GaZn$_2$AuBa (I4mm, tetragonal), substitutional hafnium on the barium site (Hf$_{Ba}$), 1 in every 5 substituted by DFT-PBEsol (remark: doubtful: the result may have an error that comes from the set-up or the analysis) -> average bond length at the dopant site (18 nearest neighbors) 3.429 Å
barium nickelate (P6$_3$mc, hexagonal), substitutional tantalum on the barium site (Ta$_{Ba}$), 1 in every 6 substituted by DFT-PBEsol -> average bond length at the dopant site (18 nearest neighbors) 3.007 Å, per-atom volume change ΔV/V$_0$ 8.194 %